Simulation summary

When Pb3As2 [R-3m] is calculated with r²SCAN+rVV10, the V/N is 28.6 Å3/atom.